| compound | symmetry | case | experiment | method | result |
|---|---|---|---|---|---|
| tetragonal MgLa₃ | P4/mmm | - | - | r2SCAN | mass density 5.20 g/cc; formation energy with respect to competing phases 4 meV atom⁻¹; crystal binding energy relative to isolated atoms 3.45 eV atom⁻¹; density of states at the Fermi level 0.87 per eV per atom |
| tetragonal Au₃Ti | I4/mmm | - | - | PBEsol | mass density 16.01 g/cc; formation energy with respect to competing phases 61 meV atom⁻¹; density of states at the Fermi level 0.75 per eV per atom |
| Na5As3 | P4/mmm | - | - | r2SCAN | mass density 3.30 g/cc; formation energy with respect to competing phases 191 meV atom⁻¹; crystal binding energy relative to isolated atoms 2.10 eV atom⁻¹; density of states at the Fermi level 0.42 per eV per atom |
| SiO2 | C2/m | - | SiO2 (phase not stated): density = 2.65 g/cm³ (crystalline); SiO2 (α-quartz, P3221): cohesive energy = 1859 kJ/mol (298 K, enthalpy of atomisation from thermochemical data) | r2SCAN | mass density 2.86 g/cc; formation energy with respect to competing phases 21 meV atom⁻¹; crystal binding energy relative to isolated atoms 6.45 eV atom⁻¹ |
| tetragonal Be₂CaN₂ | I4/mcm | - | - | r2SCAN | mass density 2.73 g/cc; formation energy with respect to competing phases -92 meV atom⁻¹; crystal binding energy relative to isolated atoms 5.13 eV atom⁻¹ |
| monoclinic Ge₃Si₄H₂Se₃Cl₆ | P2₁/c | - | - | r2SCAN+rVV10 | mass density 2.87 g/cc; crystal binding energy relative to isolated atoms 3.59 eV atom⁻¹ |
| rhombohedral SnGeTeSe | R3m | - | - | r2SCAN+rVV10 | mass density 6.00 g/cc; crystal binding energy relative to isolated atoms 3.39 eV atom⁻¹ |
| Si3Te2O12 | R-3 | - | - | r2SCAN | mass density 3.92 g/cc; formation energy with respect to competing phases 42 meV atom⁻¹; crystal binding energy relative to isolated atoms 5.09 eV atom⁻¹ |
| NaCa3Bi3 | R3c | - | - | PBEsol | mass density 5.90 g/cc; formation energy with respect to competing phases 102 meV atom⁻¹; density of states at the Fermi level 0.74 per eV per atom |
| monoclinic Ra₃TeO₆ | P2₁/c | - | - | r2SCAN | mass density 8.43 g/cc; formation energy with respect to competing phases -143 meV atom⁻¹; crystal binding energy relative to isolated atoms 4.74 eV atom⁻¹ |
| tetragonal ZnLa₂BaTe₄S | I4/mcm | - | - | r2SCAN | mass density 5.95 g/cc; formation energy with respect to competing phases 124 meV atom⁻¹; crystal binding energy relative to isolated atoms 4.25 eV atom⁻¹ |
| tetragonal Sc₅N₄F | I4/m | - | - | r2SCAN | mass density 4.31 g/cc; formation energy with respect to competing phases 34 meV atom⁻¹; crystal binding energy relative to isolated atoms 6.31 eV atom⁻¹; density of states at the Fermi level 0.25 per eV per atom |
| TlGa8Al3O17 | R3m | no spin | - | r2SCAN | mass density 5.49 g/cc; crystal binding energy relative to isolated atoms 5.22 eV atom⁻¹ |
| La6In2B | Fm-3m | - | - | r2SCAN | mass density 6.31 g/cc; formation energy with respect to competing phases 52 meV atom⁻¹; crystal binding energy relative to isolated atoms 4.22 eV atom⁻¹; density of states at the Fermi level 0.83 per eV per atom |
| orthorhombic OsGe | Pnma | - | - | r2SCAN | mass density 14.70 g/cc; crystal binding energy relative to isolated atoms 5.88 eV atom⁻¹; density of states at the Fermi level 0.619 per eV per atom |
| rhombohedral Fe₅Bi₃O₁₂ | R3c | - | - | r2SCAN+U | mass density 7.67 g/cc; formation energy with respect to competing phases 76 meV atom⁻¹ |
| hexagonal Al₃B₈ | P6/mmm | - | - | r2SCAN | mass density 2.83 g/cc; formation energy with respect to competing phases 59 meV atom⁻¹; crystal binding energy relative to isolated atoms 5.48 eV atom⁻¹; density of states at the Fermi level 0.17 per eV per atom |
| Be10Si3O16 | P-4 | - | - | r2SCAN | mass density 3.08 g/cc; formation energy with respect to competing phases 96 meV atom⁻¹; crystal binding energy relative to isolated atoms 6.24 eV atom⁻¹ |
| monoclinic ordered W₀.₅Mo₀.₅O₃ | Pc | - | - | r2SCAN+U | mass density 5.86 g/cc; formation energy with respect to competing phases 3 meV atom⁻¹ |
| Mg13Se7S6 | R-3m | - | - | r2SCAN | mass density 3.54 g/cc; formation energy with respect to competing phases 19 meV atom⁻¹; crystal binding energy relative to isolated atoms 3.77 eV atom⁻¹ |
| Mg5Ga6O14 | P-1 | - | - | r2SCAN | mass density 5.08 g/cc; formation energy with respect to competing phases 36 meV atom⁻¹; crystal binding energy relative to isolated atoms 5.06 eV atom⁻¹ |
| trigonal LuNa₇SeS | P3m1 | - | - | r2SCAN | mass density 2.23 g/cc; formation energy with respect to competing phases 50 meV atom⁻¹; crystal binding energy relative to isolated atoms 2.49 eV atom⁻¹; density of states at the Fermi level 0.32 per eV per atom |
| rhombohedral ScCsSe₂ | R3̄m | - | - | r2SCAN | mass density 4.76 g/cc; formation energy with respect to competing phases -9 meV atom⁻¹; crystal binding energy relative to isolated atoms 4.28 eV atom⁻¹ |
| monoclinic FeOF | P2₁/m | - | FeOF (rutile, P42/mnm): density = 4.58 g/cm³ (X-ray density, X-ray cell) | r2SCAN+U+rVV10 | mass density 4.95 g/cc |
| Ag2CdTiS4 | Pmn21 | - | - | r2SCAN+rVV10 | mass density 4.56 g/cc; formation energy with respect to competing phases 36 meV atom⁻¹; crystal binding energy relative to isolated atoms 3.87 eV atom⁻¹ |
| monoclinic MnLiF₃ | Cc | - | - | r2SCAN+U | mass density 3.55 g/cc; formation energy with respect to competing phases 27 meV atom⁻¹ |
| rhombohedral RhNi₃LiCs₂Te₆ | R3̄m | - | - | r2SCAN+rVV10 | mass density 6.12 g/cc; crystal binding energy relative to isolated atoms 3.55 eV atom⁻¹ |
| rhombohedral Sc₅Se₄ | R3̄m | - | - | PBEsol | mass density 4.83 g/cc; formation energy with respect to competing phases 73 meV atom⁻¹; density of states at the Fermi level 0.89 per eV per atom |
| hexagonal Cu₇Rb₃O₅ | P6̄2c | - | - | r2SCAN+U | mass density 4.75 g/cc; formation energy with respect to competing phases 114 meV atom⁻¹ |
| tetragonal ReTa₂B₂ | P4/mbm | - | - | r2SCAN | mass density 15.91 g/cc; formation energy with respect to competing phases -37 meV atom⁻¹; crystal binding energy relative to isolated atoms 7.87 eV atom⁻¹; density of states at the Fermi level 0.29 per eV per atom |
| rhombohedral InBaTeI | R3m | - | - | r2SCAN+rVV10 | mass density 4.86 g/cc; formation energy with respect to competing phases 130 meV atom⁻¹; crystal binding energy relative to isolated atoms 3.48 eV atom⁻¹ |
| rhombohedral In₆PbTlO₁₂ | R3̄ | - | - | r2SCAN | mass density 7.78 g/cc; formation energy with respect to competing phases 106 meV atom⁻¹; crystal binding energy relative to isolated atoms 4.19 eV atom⁻¹; density of states at the Fermi level 0.08 per eV per atom |